DFT (r2SCAN) gives 99Ru Mössbauer spectroscopy of orthorhombic TaRuB (Pbam) a mean isomer shift against Ru metal of -0.13 mm/s.